Computed values

DFT-r2SCAN run on Al₄CON₂ (102) [I-42m, No. 121], terminated by Al₄CON₂ over Al₄CON₂ finished: filled surface-state level above Ev = 1.19 eV, directionally averaged tensile surface stress = -0.6 N/m